First-principles data

formula; space group; case; experimental value; theory; remark; conduction band minimum below the vacuum level [eV]
ordered In0.5Ga0.25Al0.25N(0 1 0) surface; No. 8; 6.7 Å thick film; -; BLYP; -; 4.10
ordered BiSbSe1.5Te1.5; -; neutral tellurium on the selenium site (Te_Se) (next to 3 Bi and 3 Sb) in a sheet, supercell size: 20 atoms; -; revTPSS; doubtful; 4.87
RbO(1 0 0) surface; No. 71; 10.4 Å thick film; -; HSE06@PBE; -; 0.93
Li3Sb; Fm-3m; (110) surface, 4.6 Å film; Li3Sb (hexagonal, P63/mmc): electron affinity = 2.9 eV (n-type); PBE; -; 2.89
orthorhombic MgSiN2(1 0 0) surface; No. 33; 10.6 Å thick film; -; PBE+D3; -; 2.33
SnO2; -; (001) film, about 8 Å thick; -; PBE; -; 6.47
MgZnO2; R-3m; (10-10) surface, 5.2 Å film; -; PBE0@PBE; -; 2.78
Cd3S2Se(0 1 0) surface; No. 44; 12.6 Å thick film; -; r²SCAN; -; 4.35
In2CS; R3m; (11-20) surface, 7.7 Å film; -; HSE06; -; 4.13
Hg2SiO4; No. 70; nanosheet, 2-layer stack; -; LDA; -; 4.35
rock salt SrS(1 1 0) surface; No. 225; 6.4 Å thick film; -; PBE; -; 2.42
GaAlO3(11-20) surface; No. 161; 9.8 Å thick film; -; PBEsol; -; 4.84
In3AlGaAs5; Cm; (010) surface, 6.3 Å film; -; PBE; -; 4.62
4H-Ge(0001) surface; -; 6.6-Å-thick slab passivated with hydrogen; -; HSE06; -; 3.47
ordered Hf0.5Zr0.5O2(0 1 0) surface; No. 59; 7.1 Å thick film; -; r²SCAN; -; 2.09
β-GaN(1 1 0) surface; -; 9.5 Å thick film; GaN (P63mc): electron affinity = 4.11 eV; HSE06@PBE; -; 3.83